1. Ru diffusion along the coincidence interface of Cu(111) with Ru(0001), commensurate 13:12 supercell, rotated 16.1°, with Ru strained -2.7%/-2.7%: RPBE (remark: the same calculation in r2SCAN missed its lab check; an idealized interface) relative energy of substitutional Ru, referenced to the most stable Ru state there 0.00 eV, energy difference between the substitutional Ru–vacancy pair on Cu sites and the most stable state of Ru there 0.76 eV